DFT results

[AM05] Y3Ni2Hg3 in P-62m, #189: density of states within about 0.2 eV of the Fermi level = 0.655 states/eV per atom